First-principles data

Formula; Space group; Case; Functional; Remark; Result
ZrB₂; P6/mmm; C bound to the B vacancy, C adjacent to 3 B; r²SCAN; not checked against measurements; "binding energy of interstitial carbon to the vacancy excluding ZPE (positive for attraction) 5.90 eV; binding energy Eb between the vacancy and the C interstitial (zero-point vibrations included, positive if binding is favourable) 5.95 eV"
Si-I; -; substitutional gallium neighboring the nickel interstitial (Ga_Si–Niᵢ), charge -1, atom: Ga with 4 Si at 2.39 Å and 1 Ni at 3.06 Å, part of the defect; PBEsol ΔSCF on r2SCAN geometries; "such values missed their lab check, which had only other elements; one k-point can split like atoms by about 0.3 eV"; Ga 2p binding energy minus that of gallium substituting for silicon in charge state -1 0.06 eV
fluorinated wurtzite ZnO(10-10) with 11.9 F/nm²; -; ligand transfer F* + HfCl4 → Cl* + HfFCl3, which hands Cl to a top Zn atom (originally bonded to 4 F and 1 O), 1.34 nm² slab cell; r2SCAN+rVV10; "this method missed its lab check on barriers; a higher saddle may lie on the way; a more strongly bound state lies off this path; the saddle may be that of another motion; the surface is metastable, as it has a lower form"; overall barrier including desorption (largest rise from any state to a later one) 1.60 eV
PtAl₂; Fm-3m; vacancy-mediated migration of calcium, substitutional on the Al site, paired with V_Al; r²SCAN; "not checked against measurements; activation energies built on it missed their lab check"; "barrier to long-range 3D migration 1.16 eV; E_saddle,max (solute hops) − E_min (solute–vacancy pair) 1.16 eV"
gas-phase ligand exchange Ni(dmap)2 + AlH3 → NiH(dmap) + AlH2(dmap); -; dmap: 1-dimethylamino-2-propoxide; ωB97X-D3(BJ); spin-contaminated; "activation entropy at 298 K and 1 bar relative to the separated reactants on the singlet surface -162.0 J/(mol K); zero-point vibrational energy contribution to the enthalpy of activation from separated reactants along the singlet path 9.5 kJ mol⁻¹"
cubic Y₂O₃; -; germanium incorporated on the yttrium sublattice neighboring silicon incorporated on the yttrium sublattice (GeY–SiY), charge +1, spin 1/2, on the Y site with 6 O at a mean 2.28 Å and the Y site with 6 O at a mean 2.28 Å, about C1 symmetry, nucleus: Ge with 3 O at 1.82 to 1.89 Å, part of the defect and with the most spin; PBEsol on HSE06 geometries; this charge is never the stable one; atomic spin population (Voronoi partitioning) 0.439 electrons
heterobilayer of PtSSe over PtSe₂, stacked AbC AcB, with atomic planes Se, Pt, S from the bottom up in the upper layer; -; bottom-up stacking notation, uppercase anions, strained into a commensurate 1×1 cell; LDA; not checked against measurements; "distance from the top atomic plane of the lower layer to the bottom atomic plane of the upper layer 2.714 Å; electrostatic potential difference (vacuum above minus vacuum below) -540.9 mV; wavenumber of the rigid-layer shear mode 20.5 cm⁻¹; layer-breathing mode (LBM) frequency for rigid layers 30.8 cm⁻¹"
Ru(acac)2(CO)₂* → Ru(acac)(CO)₂* + acac* on Ru(10-15) with 5.9 Al nm⁻² preadsorbed; -; 1.69 nm² cell, acac: acetylacetonate; harmonic transition-state theory on r2SCAN+rVV10//rev-vdW-DF2; "the same calculation in rev-vdW-DF2 missed its lab check on clean surfaces' barriers; the barrier may be too high, as the path starts above the reactants' lowest state; an earlier saddle may be higher; may be too fast, as any rise to the separated fragments isn't counted"; "log10 of the forward rate coefficient in s⁻¹ at 200 °C 6.1; log10 of the forward rate coefficient in s⁻¹ at 300 °C 7.2; log10 of the forward rate coefficient in s⁻¹ at 400 °C 8.0; log10 of the reaction probability per incident gas molecule at 300 °C 0.0"
zinc-blende ZnS; -; chromium incorporated on the zinc sublattice (CrZn); r²SCAN; -; "closest chromium–sulfur distance, charge state +2 2.24 Å; off-center distance of the Cr dopant, charge state +2 0.05 Å; closest chromium–sulfur distance, charge state 0 2.36 Å; off-center distance of the Cr dopant, charge state 0 0.01 Å"
amorphous In-Zn-O with In:Zn = 2:1; -; In atom (bonded to 5 O at 2.05 to 2.18 Å), undefected host, quenched structure no. 4; LAK on r2SCAN geometries; "such values missed their lab check, which had only other elements; a learned potential made the glass"; ¹¹⁵In quadrupolar coupling constant C_Q -137 MHz
an O vacancy near the interface of ZrO2/SiO2 on Si(001); -; 0.1 Å into the amorphous ZrO2 from interface 3, the second interface of SiO2 with ZrO2, at a site bonded to 1 Si + 2 Zr; TASK; "one site in one model; a lower structure may be missing; the same calculation in HSE06 missed its lab check"; effective correlation energy U for defect charge q = +1 -1.69 eV
zinc-blende GaAs; F-43m; As on Ga's site next to Be on Ga's site, charge 0, spin 1/2, about Cs symmetry, nucleus: Ga with 4 As at 2.45 to 2.46 Å, 14.16 Å from the atom with the most spin; r2SCAN on HSE06 geometries; -; atomic spin population (Voronoi partitioning) 0.005 electrons
RuAl; Pm-3m; rhenium incorporated on the ruthenium sublattice (ReRu); r²SCAN; not checked against measurements; heat of solution of rhenium (references: bulk Re and bulk Ru) 1.24 eV
La/Mo co-doped tetragonal ZrO₂ (P42/nmc) with 12.5% La and 6.25% Mo on the cation sites; -; stress-free, Zr₂₆La₄Mo₂O₆₄ SQS supercell, one configuration; r2SCAN+rVV10; "not checked against measurements; the tetragonal cell is distorted, and is tetragonal only on average"; "minimum pseudocubic lattice parameter 5.154 Å; intermediate pseudo-cubic cell parameter 5.170 Å; max(apc, bpc, cpc) 5.300 Å"
CoSi2; Fm-3m; randomly placed Co atoms on Si sites, 12.1 per 100 lattice sites, or 18% of the Si sites, begun with parallel moments; GGA-PBEsol; -; "magnetic moment magnitude averaged over atoms 0.18 μB; maximum absolute atomic magnetic moment 1.44 μB"
hexagonal La₂O₃; P-3m1; titanium incorporated on the lanthanum sublattice (TiLa), charge +2, spin 1/2, about Cs symmetry, nucleus: Ti with 4 O at 1.82 to 1.84 Å, part of the defect, 3.32 Å from the atom with the most spin; HSE06; -; "atomic spin population (Voronoi partitioning) -0.008 electrons; d-orbital spin population in the atom's PAW sphere -0.006 electrons"